DFT results

lone B ad-atom directly on TiC(100), with no layer in between by r2SCAN+rVV10 -> distance to the nearest C atom (at its lowest site) 1.48 Å, height above the clean surface's outermost atom (at its lowest site) 0.94 Å, Bader charge (at its lowest site) 1.35 e, magnitude of its Hirshfeld spin moment (at its lowest site) 0.00 μB